First-principles data

crystal & system & method & remark & log10 of an upper bound on the high-pressure rate constant in s⁻¹ (200 °C) & log10 of an upper bound on the high-pressure rate constant in s⁻¹ (300 °C) & log10 of an upper bound on the high-pressure rate constant in s⁻¹ (400 °C) \\
\hline
gas-phase reaction YCp3(py) → YCp3 + pyridine & py: pyridine & a collision-limit estimate on r²SCAN-D4//PBE0-D3(BJ) & not checked against measurements & 10.2 & 11.6 & 12.5 \\
gas-phase reaction Ag(allyl) → Ag + allyl & - & a collision-limit estimate on r²SCAN-D4//PBE0-D3(BJ) & not checked against measurements & 2.8 & 5.0 & 6.6 \\
gas-phase reaction AsH2(vinyl) → AsH2 + vinyl & - & a collision-limit estimate on ωB97M-V//PBE0-D3(BJ) & not checked against measurements & -14.1 & -8.5 & -4.5 \\
gas-phase reaction Hf(SMe)4 → Hf(SMe)3 + SMe & - & a collision-limit estimate on CCSD(T)//PBE0-D3(BJ) & not checked against measurements & -23.4 & -15.9 & -10.7 \\
the gas-phase reaction MoCl5(NiPr2) → MoCl5 + NiPr2 & - & a collision-limit estimate on CCSD(T)//PBE0-D3(BJ) & not checked against measurements & 5.1 & 7.7 & 9.6 \\
gas-phase reaction Si(NMe2)3(NEtMe) → Si(NMe2)3 + NEtMe & - & a collision-limit estimate on ωB97M-V//PBE0-D3(BJ) & not checked against measurements & -25.0 & -16.9 & -11.3 \\
gas-phase reaction [In(NEtMe)]2 → 2 In(NEtMe) & - & a collision-limit estimate on ωB97M(2)//PBE0-D3(BJ) & not checked against measurements & 6.4 & 8.7 & 10.3 \\
gas-phase reaction [Al(OSiMe3)3]2 → 2 Al(OSiMe3)3 & - & a collision-limit estimate on ωB97M(2)//PBE0-D3(BJ) & not checked against measurements & -9.8 & -4.2 & -0.3 \\
gas-phase reaction ZrCl3(NEtMe) → ZrCl2(NEtMe) + Cl & - & a collision-limit estimate on PBE0-D3(BJ) & not checked against measurements & -36.7 & -27.4 & -20.8 \\
gas-phase reaction BH3(NH3) → BH3 + NH3 & - & a collision-limit estimate on ωB97M(2)//PBE0-D3(BJ) & not checked against measurements & 4.5 & 6.8 & 8.3 \\
gas-phase reaction Al(NMe2)(OiPr)2 → Al(OiPr)2 + NMe2 & - & a collision-limit estimate on ωB97M-V//PBE0-D3(BJ) & not checked against measurements & -23.7 & -16.1 & -10.8 \\
gas-phase reaction As(NEt2)3 → As(NEt2)2 + NEt2 & - & a collision-limit estimate on CCSD(T)//PBE0-D3(BJ) & not checked against measurements & -4.8 & -0.3 & 2.8 \\
gas-phase reaction TiF4 → TiF3 + F & - & a collision-limit estimate on ωB97M(2)//PBE0-D3(BJ) & not checked against measurements & -43.1 & -32.5 & -25.0 \\
gas-phase reaction ZnH(iPr) → ZnH + iPr & - & a collision-limit estimate on r²SCAN-D4//PBE0-D3(BJ) & not checked against measurements & -7.6 & -3.1 & 0.0 \\
gas-phase reaction TiBr4 → TiBr3 + Br & - & a collision-limit estimate on r²SCAN-D4//PBE0-D3(BJ) & not checked against measurements & -19.8 & -13.3 & -8.7 \\
gas-phase reaction Si(NMe2)3(NEtMe) → Si(NMe2)2(NEtMe) + NMe2 & - & a collision-limit estimate on CCSD(T)//PBE0-D3(BJ) & not checked against measurements & -25.1 & -17.1 & -11.5 \\
gas-phase reaction Ru(CO)4(PF3) → Ru(CO)4 + PF3 & - & a collision-limit estimate on ωB97M(2)//PBE0-D3(BJ) & not checked against measurements & 1.9 & 4.8 & 6.9 \\
gas-phase reaction ReCp(CO)2(NCMe) → ReCp(CO)2 + MeCN & NCMe: acetonitrile & a collision-limit estimate on ωB97M-V//PBE0-D3(BJ) & not checked against measurements & -0.7 & 2.5 & 4.8 \\
gas-phase reaction TaCl4(NH2) → TaCl3(NH2) + Cl & - & a collision-limit estimate on ωB97M-V//PBE0-D3(BJ) & not checked against measurements & -23.2 & -16.0 & -11.0 \\
gas-phase reaction BiH2Cl → BiH2 + Cl & - & a collision-limit estimate on CCSD(T)//PBE0-D3(BJ) & not checked against measurements & -15.7 & -10.2 & -6.3 \\
gas-phase reaction Sc(SiH3)Cl2 → ScCl2 + SiH3 & - & a collision-limit estimate on ωB97M-V//PBE0-D3(BJ) & not checked against measurements & -7.7 & -3.3 & -0.3 \\
gas-phase reaction MoF5(OMe) → MoF5 + OMe & - & a collision-limit estimate on ωB97M-V//PBE0-D3(BJ) & not checked against measurements; unsure, as CCSD(T) disagrees & -7.2 & -2.6 & 0.6 \\
the gas-phase reaction Cu(OAc) → Cu + OAc & - & a collision-limit estimate on r²SCAN-D4//PBE0-D3(BJ) & not checked against measurements & -17.7 & -11.7 & -7.6 \\
gas-phase reaction WO2F2 → WO2F + F & - & a collision-limit estimate on CCSD(T)//PBE0-D3(BJ) & not checked against measurements & -45.9 & -34.8 & -27.0 \\